Simulation summary

monoclinic HfO2 (space group P21/c), Si on Hf's site, charge +1, spin 1/2, about C1 symmetry, nucleus: O with 3 Hf at 2.07 to 2.15 Å, 4.2 Å from the atom with the most spin by r2SCAN on HSE06 geometries → quadrupole coupling eQVzz/h of ¹⁷O -1.20 MHz, net spin on the atom (in its Voronoi cell) 0.015 electrons